First-principles data

formula  symmetry  method  remark  result  experiment
lithium niobate-type magnesium titanium trioxide  -  PBEsol  -  single-crystal elastic constant C13 97.77 GPa; single-crystal elastic constant C33 265.2 GPa; single-crystal elastic constant C44 73.32 GPa; VRH Poisson's ratio 0.289; speed of sound (longitudinal, polycrystalline) 8.487 km s⁻¹; speed of sound (shear waves, polycrystal) 4.626 km s⁻¹  MgTiO3 (ilmenite structure, R-3): longitudinal speed of sound 8.38 km/s (polycrystal), transverse speed of sound 4.49 km/s (polycrystal)
trigonal LiRhS2  P-3m1, #164  PBEsol  -  single-crystal elastic constant C13 41.21 GPa; single-crystal elastic constant C33 86.18 GPa; single-crystal elastic constant C44 32.56 GPa; VRH Poisson's ratio 0.269; speed of sound (longitudinal, polycrystalline) 5.257 km s⁻¹; speed of sound (shear waves, polycrystal) 2.955 km s⁻¹  -
tetragonal zinc titanium nitride  I-42d, #122  PBEsol  -  single-crystal elastic constant C13 150.2 GPa; single-crystal elastic constant C33 228.7 GPa; single-crystal elastic constant C44 80.13 GPa; VRH Poisson's ratio 0.349; speed of sound (longitudinal, polycrystalline) 7.079 km s⁻¹; speed of sound (shear waves, polycrystal) 3.410 km s⁻¹  -
rhombohedral ordered Mg0.75Zn0.25Se0.25Te0.75  R3m, #160  PBEsol  -  single-crystal elastic constant C13 27.47 GPa; single-crystal elastic constant C33 70.53 GPa; single-crystal elastic constant C44 11.58 GPa; VRH Poisson's ratio 0.344; speed of sound (longitudinal, polycrystalline) 3.822 km s⁻¹; speed of sound (shear waves, polycrystal) 1.865 km s⁻¹  -
CsRbGeBr4  I4mm  PBEsol  -  single-crystal elastic constant C13 8.21 GPa; single-crystal elastic constant C33 34.03 GPa; single-crystal elastic constant C44 3.96 GPa; VRH Poisson's ratio 0.311; speed of sound (longitudinal, polycrystalline) 2.684 km s⁻¹; speed of sound (shear waves, polycrystal) 1.406 km s⁻¹  -
Y3Fe2Zn  P4/mmm  PBEsol  doubtful: it relaxed to a cell whose proportions differ from the given one's by over 8%  single-crystal elastic constant C13 50.33 GPa; single-crystal elastic constant C33 106.3 GPa; single-crystal elastic constant C44 28.21 GPa; maximum site-projected spin moment 1.775 μ_B; VRH Poisson's ratio 0.315; speed of sound (longitudinal, polycrystalline) 4.113 km s⁻¹  -
tetragonal AuCuMg2  P4/mmm, #123  PBEsol  -  single-crystal elastic constant C13 79.19 GPa; single-crystal elastic constant C33 102.8 GPa; single-crystal elastic constant C44 66.93 GPa; polarization-averaged intraband plasma energy 8.232 eV; ħω_p,ab 8.253 eV; ħω_p,c 8.188 eV  -
tetragonal Al2SSn  I-42d, #122  PBEsol  -  single-crystal elastic constant C13 43.53 GPa; single-crystal elastic constant C33 81.15 GPa; single-crystal elastic constant C44 33.07 GPa; VRH Poisson's ratio 0.305; speed of sound (longitudinal, polycrystalline) 5.060 km s⁻¹; speed of sound (shear waves, polycrystal) 2.679 km s⁻¹  -
tetragonal ordered YGa0.5Al0.5  P4/mmm, #123  PBEsol  -  single-crystal elastic constant C13 61.02 GPa; single-crystal elastic constant C33 88.56 GPa; single-crystal elastic constant C44 62.76 GPa; polarization-averaged intraband plasma energy 3.892 eV; ħω_p,ab 3.917 eV; ħω_p,c 3.842 eV  -
tetragonal Ba3Ga2O6  I4/mmm, #139  LDA  -  single-crystal elastic constant C13 68.25 GPa; single-crystal elastic constant C33 202.7 GPa; single-crystal elastic constant C44 47.12 GPa; VRH Poisson's ratio 0.309; speed of sound (longitudinal, polycrystalline) 5.330 km s⁻¹; speed of sound (shear waves, polycrystal) 2.800 km s⁻¹  -
tetragonal SbZn2Zr  I-4m2, #119  PBEsol  -  single-crystal elastic constant C13 56.59 GPa; single-crystal elastic constant C33 200.7 GPa; single-crystal elastic constant C44 72.61 GPa; polarization-averaged intraband plasma energy 4.205 eV; ħω_p,ab 4.548 eV; ħω_p,c 3.414 eV  -
ZrAl2Ga  I4/mmm  HSEsol  -  single-crystal elastic constant C13 45.17 GPa; single-crystal elastic constant C33 231.4 GPa; single-crystal elastic constant C44 97.11 GPa; VRH Poisson's ratio 0.184; speed of sound (longitudinal, polycrystalline) 6.768 km s⁻¹; speed of sound (shear waves, polycrystal) 4.211 km s⁻¹  -
Be4HgS5  R3m  PBEsol  -  single-crystal elastic constant C13 46.79 GPa; single-crystal elastic constant C33 202.1 GPa; single-crystal elastic constant C44 42.00 GPa; VRH Poisson's ratio 0.265; speed of sound (longitudinal, polycrystalline) 6.017 km s⁻¹; speed of sound (shear waves, polycrystal) 3.403 km s⁻¹  -
hexagonal ordered AlTe0.5Se0.5  P-6m2, #187  optPBE-vdW  -  single-crystal elastic constant C13 7.49 GPa; single-crystal elastic constant C33 24.94 GPa; single-crystal elastic constant C44 6.43 GPa; VRH Poisson's ratio 0.248  -
trigonal H2Lu2SSe  P-3m1, #164  PBEsol  -  single-crystal elastic constant C13 42.47 GPa; single-crystal elastic constant C33 201.5 GPa; single-crystal elastic constant C44 82.09 GPa; VRH Poisson's ratio 0.181; speed of sound (longitudinal, polycrystalline) 4.795 km s⁻¹; speed of sound (shear waves, polycrystal) 2.992 km s⁻¹  -
tetragonal Ir2NiZr  P4/mmm, #123  PBEsol  -  single-crystal elastic constant C13 202.7 GPa; single-crystal elastic constant C33 368.8 GPa; single-crystal elastic constant C44 159.8 GPa; polarization-averaged intraband plasma energy 5.390 eV; ħω_p,ab 5.747 eV; ħω_p,c 4.595 eV  -